vanadium monosulfide (VS) [#186], spins up-up-down-down
functional: HSE
computed energy band gap: 0.0 eV

CsReF6 [#148]
functional: optB86b-vdW
largest local spin magnetic moment μ_spin: 1.595 μ_B

IrC4N2H4Br2 [#65]
functional: rVV10
E_f: -0.1 eV/atom

rock-salt cadmium telluride, +0.75% biaxial strain in the (111) plane
functional: optB88-vdW
computed energy band gap: 0.0 eV
observed: unstrained CdTe (F-43m): band gap 1.56 eV (bulk)

Ag2Cr3TaS8 [#166], spins 120° order
functional: HSE
net spin moment: 0.0 μB per atom

La2NiLiSn4 [#38], on the lattice of La2NiLiGe4
functional: r²SCAN
average nearest-neighbour interatomic distance: 2.574 Å
mean radius of the first coordination shell around the tin site: 2.499 Å

CaCuFeGe2 [#119], +2.4% biaxial strain in the (001) plane
functional: HSE
remark: not the ground state
mean density of states in a window of roughly ±0.2 eV centred on E_F: 0.194 states/eV per atom
spin polarization ratio near the Fermi energy: 24.65 %
largest local spin magnetic moment μ_spin: 3.045 μ_B

Co7Pt [#225], +2% biaxial strain in the (001) plane
functional: r²SCAN
computed energy band gap: 0.0 eV